Computed values

r2SCAN+rVV10 gives Cu$_{2}$BeSiTe$_{4}$ (space group I$\bar{4}$2m, #121) a cell volume per atom of 24.8 Å³ per atom. r2SCAN+U predicts that Li$_{3}$FeO$_{3}$ (space group Pnma, #62) has a net spin moment of 0.00 μ_B/atom. r²SCAN gives Sc8N7 (space group Fm-3m) a volumetric mass density of 4.16 g/cm³, an energy above the lowest-energy combination of other phases of 14 meV atom⁻¹, a cohesive energy (E$_{coh}$) of 6.41 eV/atom and an electronic density of states at the Fermi level N(E$_{F}$) of 0.18 per eV per atom. a hydrogen-like model (on r2SCAN's band mass) predicts that a Be atom occupying an Al lattice site in ordered AlSb$_{0.125}$As$_{0.875}$ (space group F$\bar{4}$3m, #216) (remark: a hydrogen-like estimate) has an ionization energy of the deepest defect level, measured from the nearer band edge of 0.08 eV and a defect acceptor level above the valence band edge of 0.08 eV.